DFT results

Calculations on KInO2 [R3m] with MACE-MPA-0 (machine-learned potential) yield an enthalpy of formation of -1.68 eV atom⁻¹.
Calculations on MgTiPtZn [No. 216] with PET-OMat-S (machine-learned potential) yield an enthalpy of formation of -0.59 eV atom⁻¹.
With DFT (LDA), we obtain for CaScCu2Ge2 [No. 164] an enthalpy of formation of -0.63 eV atom⁻¹.
Calculations on Cd3SeTe2 [No. 44] with DFT-r2SCAN yield an enthalpy of formation of -0.62 eV atom⁻¹.
Calculations on LaCoH6 [No. 166] with BLYP yield an enthalpy of formation of -0.46 eV atom⁻¹.
With DFT-HSE06, we obtain for AuAlF6 [R-3] an enthalpy of formation of -2.04 eV atom⁻¹.
Calculations on NaZnSeH [R-3m] with r2SCAN+D4 yield an enthalpy of formation of -0.71 eV atom⁻¹.
With RPA@r2SCAN, we obtain for PdCo2InSb [No. 156] (remark: doubtful: it includes the strain energy of another functional's geometry) an enthalpy of formation of -0.06 eV atom⁻¹.
With DFT-PBEsol, we obtain for InB3P3Sb [No. 156] an enthalpy of formation of 0.15 eV atom⁻¹.
With DFT-PBEsol, we obtain for ordered Rb0.5Cs0.5ScTe2 [No. 187] an enthalpy of formation of -1.25 eV atom⁻¹.
With OFR2, we obtain for ordered YMo0.5W0.5O4 [No. 5] (remark: doubtful: it includes the strain energy of another functional's geometry) an enthalpy of formation of -2.80 eV atom⁻¹.
With r2SCAN+D3(BJ), we obtain for Zr3HfCN3 [No. 107] an enthalpy of formation of -1.82 eV atom⁻¹.
With PET-MAD-S 1.6 (machine-learned potential), we obtain for ordered Mg2PdSn0.5Ge0.5 [No. 187] an enthalpy of formation of -0.43 eV atom⁻¹.
Calculations on BaMn2PbGe [Cmcm] with DFT-HSE06 (remark: not the ground state; doubtful) yield an enthalpy of formation of -0.36 eV atom⁻¹.
With DFT-PBEsol, we obtain for Ca2Zn3La [No. 123] an enthalpy of formation of -0.23 eV atom⁻¹.
Calculations on Ca2CdSO6 [No. 148] with r2SCAN+D3(BJ) (remark: doubtful: it includes the strain energy of another functional's geometry) yield an enthalpy of formation of -2.04 eV atom⁻¹.
With DFT-PBEsol, we obtain for Sc2SnC [No. 166] an enthalpy of formation of -0.74 eV atom⁻¹.
With DFT-PBEsol, we obtain for CdRuF6 [No. 148] an enthalpy of formation of -1.87 eV atom⁻¹.
Calculations on BaCu2Ga2 [No. 139] with DFT-HSE06 (remark: doubtful: it includes the strain energy of another functional's geometry) yield an enthalpy of formation of -0.21 eV atom⁻¹.
With r2SCAN+SOC, we obtain for ordered W0.375Mo0.625 [No. 229] (remark: doubtful: it includes the strain energy of another functional's geometry) an enthalpy of formation of 0.00 eV atom⁻¹.
With DFT-r2SCAN, we obtain for TiCu2Pt2 [No. 139] an enthalpy of formation of -0.31 eV atom⁻¹.
Calculations on Sc2RuAl [No. 225] with SOGGA11 yield an enthalpy of formation of -0.50 eV atom⁻¹.
With LAK, we obtain for Zr3S4Te2 [P3m1] (remark: doubtful: it includes the strain energy of another functional's geometry) an enthalpy of formation of -1.51 eV atom⁻¹.
Calculations on Y2SiC2N6 [C2/m] with DFT-r2SCAN yield an enthalpy of formation of -0.80 eV atom⁻¹.